formula; functional; remark; E_mig (interstitial C) [eV]
bulk diffusion of C in Ru; RPBE+D4; the same calculation in r2SCAN missed its lab check; 1.50